Calculated properties

Li₂Ti₃S₆ in R-3, #148 (ion: Li, by: vacancy) was studied in the learned potential PET-MAD (on structures that it relaxed and DFT didn't), where its Em for Li vacancy migration (ML potential) equals 0.41 eV and its MLIP migration energy for three-dimensional vacancy-mediated Li diffusion equals 4.35 eV.
Within a learned potential, Reuss's bound at 300 K, on a structure that the potential relaxed and DFT didn't, CeCo₂B₆ in Immm, #71 is found to have a KR (300 K, MLIP) of 218 GPa.